| compound | space group | system | method | lattice thermal conductivity (a) [W/(m K)] | lattice thermal conductivity (b) [W/(m K)] | lattice thermal conductivity (c) [W/(m K)] |
|---|---|---|---|---|---|---|
| Sr₄LaO(BO₃)₃ | Cm | at T = 300 K | r2SCAN | 1.1 | 1.2 | 1.6 |